{"compound": "ZnHg2S3", "space_group": "Imm2, no. 44", "system": "wavelength: 1550, thickness: 1000, diameter: 20, bias: 1, gap: own, bands: hse06", "method": "a photodiode's simulation (drift-diffusion, with r²SCAN+rVV10's gap, HSE06's carriers and r²SCAN+rVV10's spectrum)", "QE at 1550 nm [%]": 88, "saturation photocurrent per unit area [A/cm²]": 460.2}